Calculations on the gas-phase protolysis Pt(MeCp)(CH3)3 + HN(CH3)2 → Pt(N(CH3)2)(MeCp)(CH3)2 + CH4 with ωB97X-D3(BJ) yield a Pt-N distance (new bond in the first product) of 2.03 Å, a Pt-N Mayer bond order (new bond in the first product) of 0.78, a Hirshfeld charge on the Pt in the first product of 0.53 e, a H-C distance (new bond in the second product) of 1.10 Å and a H-C Mayer bond order (new bond in the second product) of 1.00.